Calculated properties

compound & space group & method & result & observed \\
\hline
intermetallic Ti12Co14Al33 & P4/mmm & r²SCAN & crystallographic density D_x 4.69 g/cm^3; energy relative to competing phases 22 meV per atom; total density of states (TDOS) at E_F 0.44 per eV per atom & - \\
Nb4Ti2Sr2Ba2O13 & Fmm2 & r²SCAN & crystallographic density D_x 5.96 g/cm^3; energy relative to competing phases 63 meV per atom; cohesive energy 6.46 eV per atom; total density of states (TDOS) at E_F 0.11 per eV per atom & - \\
ZnNiF6 & R-3 & r²SCAN+rVV10 & crystallographic density D_x 4.61 g/cm^3; energy relative to competing phases -99 meV per atom; cohesive energy 3.58 eV per atom & - \\
hafnium nitride Hf4N3 & R3m & r²SCAN & crystallographic density D_x 13.55 g/cm^3; energy relative to competing phases 53 meV per atom; cohesive energy 7.33 eV per atom; total density of states (TDOS) at E_F 0.38 per eV per atom & - \\
intermetallic Mg5In2 & Ibam & r²SCAN+rVV10 & crystallographic density D_x 3.67 g/cm^3; energy relative to competing phases 2 meV per atom; cohesive energy 2.17 eV per atom; total density of states (TDOS) at E_F 0.35 per eV per atom & - \\
Tl2AlB3O9 & C2/c & r²SCAN+rVV10 & crystallographic density D_x 6.76 g/cm^3; energy relative to competing phases 20 meV per atom; cohesive energy 5.67 eV per atom & - \\
intermetallic Ti4Ir2Au2Zn & I4/mmm & r²SCAN & crystallographic density D_x 12.14 g/cm^3; energy relative to competing phases 64 meV per atom; cohesive energy 5.19 eV per atom; total density of states (TDOS) at E_F 0.59 per eV per atom & - \\
tungsten iridium nitride W2IrN & P-6m2 & r²SCAN & crystallographic density D_x 18.98 g/cm^3; energy relative to competing phases 40 meV per atom; cohesive energy 7.31 eV per atom; total density of states (TDOS) at E_F 0.45 per eV per atom & - \\
thallium sulfide Tl2S & R3m & vdW-DF-cx & crystallographic density D_x 8.15 g/cm^3; energy relative to competing phases 20 meV per atom; total density of states (TDOS) at E_F 0.04 per eV per atom & Tl2S (R-3): density = 8.46 g/cm³ (298 K) \\
yttrium hafnium boride Y7HfB16 & P6/mmm & r²SCAN & crystallographic density D_x 5.69 g/cm^3; energy relative to competing phases 18 meV per atom; cohesive energy 6.26 eV per atom; total density of states (TDOS) at E_F 0.28 per eV per atom & - \\
titanium tantalum niobium nitride Ti26Ta3Nb3N32 & R3m & r²SCAN & crystallographic density D_x 6.71 g/cm^3; energy relative to competing phases 44 meV per atom; cohesive energy 6.76 eV per atom & - \\
calcium rhodium oxide CaRhO3 & R-3 & r²SCAN & crystallographic density D_x 5.11 g/cm^3; energy relative to competing phases 85 meV per atom; cohesive energy 5.04 eV per atom; total density of states (TDOS) at E_F 0.08 per eV per atom & - \\
monazite-type NdAsO4 & - & PBE0 & crystallographic density D_x 5.88 g/cm^3 & - \\
WNa5SbS8 & I-4 & r²SCAN & crystallographic density D_x 2.97 g/cm^3; energy relative to competing phases 12 meV per atom; cohesive energy 3.58 eV per atom & - \\
NaSc8N4H7F20 & Pm & r²SCAN & crystallographic density D_x 2.77 g/cm^3; energy relative to competing phases 28 meV per atom; cohesive energy 5.25 eV per atom & - \\
hafnium molybdenum carbide Hf2Mo3C5 & P63/mmc & r²SCAN & crystallographic density D_x 10.53 g/cm^3; energy relative to competing phases 74 meV per atom; cohesive energy 7.24 eV per atom; total density of states (TDOS) at E_F 0.13 per eV per atom & - \\